Formula	Method	Remark	Bond dissociation enthalpy at 298 K [kJ/mol]
the gas-phase reaction OsO → Os + O	CCSD(T)//PBE0-D3(BJ)	not checked against measurements; spin-orbit coupling is treated only roughly; a ground state's spin is unsure; the program warned about an electronic state	478.8
gas-phase reaction Cu(EtCp) → Cu + EtCp	CCSD(T)//PBE0-D3(BJ)	not checked against measurements; the program warned about an electronic state	250.7